Calculated properties

crystal  space group  case  theory  remark  result
Pt2Ni2CuRu3  I4mm  -  HISS  -  V/N 13 Å³/atom
MnBeSeTe  P3m1  -  MACE-MPA-0 (machine-learned potential)  -  lowest zone-center optical phonon frequency (negative if imaginary) 21.33 cm⁻¹
CaPdS2O  Cmcm  -  MACE-MPA-0 (machine-learned potential)  without LO-TO splitting  highest-frequency Γ mode without LO–TO splitting 499 cm⁻¹
Rh4InAl3  P4/mmm  -  DFT (r2SCAN)  -  V/N 14 Å³/atom
CaAs  P-62m  -0.5% strain applied along the [0001] axis  DFT (r2SCAN)  -  strain averaged over the two transverse directions 0.089 %
HfTa2S2Se4  P3m1  biaxial ε∥ = +1.5%, (0001) plane  HSE06+D3(BJ)  -  computed E_gap 0.0 eV
BaMg4GeSi2  P4/mmm  -  DFT (PBEsol)  without LO-TO splitting  highest-frequency Γ mode without LO–TO splitting 395 cm⁻¹
In3AuAl3Ge2  P-62m  -  r²SCAN+SOC  doubtful  DOS within ~0.2 eV of EF 0.325 states/eV per atom